Computed values

Formula; Symmetry; Functional; Remark; E_mix (ref. ZrRh and ZrRu, both Cmcm) [meV per atom]
intermetallic Zr4Ru3Rh; Amm2, No. 38; DFT (PBEsol); doubtful: the cell and its end members may not have kept one structure; 2.155